When Cs₂SnGeBr₆ (space group Cm) is calculated with r2SCAN+rVV10, the net moment is 0.00 μB/atom. When Y2NbReN6 (space group Pc) is calculated with DFT-r2SCAN, the net moment is 0.00 μB/atom. We ran r2SCAN+rVV10 on Sr₄Cr₅O₉ (space group Cmmm) and found that its net moment is 0.00 μB/atom. We ran r2SCAN+rVV10 on Be2Al2Se5 (space group C2) and found that its net moment is 0.00 μB/atom. We ran DFT-r2SCAN on Tl₃Sb₄O₁₂ (space group R3̄) and found that its net moment is 0.00 μB/atom. We ran DFT-r2SCAN on BeB₁₂C₂ (space group R3̄m) and found that its net moment is 0.00 μB/atom. When Ho₄Ni₃Bi₄ (space group P4̄3m) is calculated with DFT-PBE (remark: 4f moments left out), the net moment is 0.00 μB/atom. When Y₂Pt₃Si (space group Pc) is calculated with DFT-r2SCAN, the net moment is 0.00 μB/atom. When Hf₃TaIr₂Ge₂ (space group Amm2) is calculated with DFT-PBE, the net moment is 0.00 μB/atom. We ran DFT-r2SCAN on SiB4CO6 (space group P63mc) and found that its net moment is 0.00 μB/atom. We ran r2SCAN+rVV10 on NaMn₂CoPH₅ (space group I4mm) and found that its net moment is 0.00 μB/atom. When strontium zinc oxide (SrZnO₂) (space group Pnma) is calculated with r2SCAN+rVV10, the net moment is 0.00 μB/atom. We ran optB86b-vdW on Ir₂Be (space group R3̄m) and found that its net moment is 0.00 μB/atom. We ran r2SCAN+rVV10 on RbNi₃BiS₂ (space group R3̄m) (remark: the magnetic order is undecided) and found that its net moment is 0.17 μB/atom. When KMgAs (space group P6₃/mmc) is calculated with HSEsol, the net moment is 0.00 μB/atom. When Li₂ZnGe (space group F4̄3m) is calculated with DFT-PBE, the net moment is 0.00 μB/atom.